Calculated properties

rhombohedral W₂Fe₃Al₂ [R3m]
functional: r2SCAN
calculated min. direct gap: 0.22 eV
calculated electronic band gap Eg with SOC included: 0.08 eV